Calculated properties

PBEsol ΔSCF on r2SCAN+rVV10 geometries run on NH₂- and NH-covered beta-phase Si₃N₄(0001) (6.0 and 6.0 per nm², respectively), Cr atom (in C5CrO5; bonded to 5 C, and to N of the surface) of the adsorbed product of the step Cr(CO)6 → Cr(CO)5* + CO, coverage = 0.67/nm2 (remark: not checked against measurements; the product may have lower forms; less sure for a transition metal in a compound) finished: core-level Cr 2p3/2 binding-energy shift (relative to Cr bonded to 6 C in gaseous Cr(CO)6) = -2.69 eV